Calculations on W4SSe7 [Pm] (+0.5% biaxial strain in the (001) plane) with PBE+D3(BJ) yield a longest center-to-vertex distance in the W coordination polyhedron of 2.547 Å and a (001) out-of-plane strain of -0.193 %.
With DFT (PBEsol), we obtain for orthorhombic Ni2MoW [Pmm2] (biaxial ε∥ = +1.6%, (100) plane) a longest center-to-vertex distance in the W coordination polyhedron of 2.743 Å and a (100) out-of-plane strain of -1.126 %.
Calculations on orthorhombic MoWN2 [Imm2] (biaxial ε∥ = +2.4%, (001) plane) with DFT (PBE) yield a longest center-to-vertex distance in the W coordination polyhedron of 2.230 Å and a (001) out-of-plane strain of -1.510 %.
With DFT (PBEsol), we obtain for WMo4C5 [Amm2] a longest center-to-vertex distance in the W coordination polyhedron of 2.179 Å.
With DFT (PBE), we obtain for orthorhombic WTiO5 [Pmn21] (biaxial ε∥ = -0.75%, (100) plane) a longest center-to-vertex distance in the W coordination polyhedron of 2.111 Å and a (100) out-of-plane strain of 0.421 %.
Calculations on monoclinic WHfO5 [Cm] (biaxial ε∥ = -0.5%, (100) plane) with DFT (PBEsol) yield a longest center-to-vertex distance in the W coordination polyhedron of 2.100 Å and a (100) out-of-plane strain of 0.434 %.
With PBE+D3(BJ), we obtain for monoclinic MoW2S5Se [Cm] (uniaxial [010] strain of -2%) a longest center-to-vertex distance in the W coordination polyhedron of 2.519 Å and an average transverse strain of 0.407 %.
Calculations on monoclinic MoWP2As2 [Cm] (uniaxial [001] strain of +1%) with DFT (PBEsol) yield a longest center-to-vertex distance in the W coordination polyhedron of 2.590 Å and an average transverse strain of -0.262 %.